Computed values

| crystal | system | functional | effective coordination number of O | mean bond length of O [Å] |
|---|---|---|---|---|
| tetragonal (P42/nmc) Hf0.5Zr0.5O2 with Sc on 6.25% of the cation sites and compensating vacancies on 1.56% of the O sites | clamped to the polar phase's (001) plane at -2% biaxial strain, in its own lowest orientation, one quasi-random Hf15Zr15Sc2O63 cell | r2SCAN+rVV10 | 3.5 | 2.142 |